At the SOGGA level, VMoB3 (space group Amm2) (1 + 1 superlattice) shows a volume of 8.7 Å³ per atom.